cesium chromium iodide (CsCrI3) (space group Pnnm, orthorhombic); r2SCAN+rVV10; volumetric mass density: 4.86 g/cm3; energy relative to the most stable decomposition products: -3 meV per atom; cohesive energy: 2.87 eV atom⁻¹
Sc4GaAl (space group P-6m2); PBE; net magnetization: 0.09 Bohr magnetons per atom
Zr2Al3C4 (space group P3m1); r2SCAN; heat of formation: -0.57 eV atom⁻¹
WMn2B2 (space group Cmmm); r2SCAN; volume: 9.8 Å^3/atom